DFT results

## SiBaO<sub>x</sub>N<sub>y</sub> glass (Si:Ba = 69:31, O:N = 50:50)
r²SCAN+rVV10 results
remark: a learned potential made the glass
material density: 3.860 g/cm3
modulus of elasticity: 90.8 GPa
average cation coordination: 4.99
average distance between bonded atoms: 2.221 angstrom
energy of formation: -2.14 eV atom⁻¹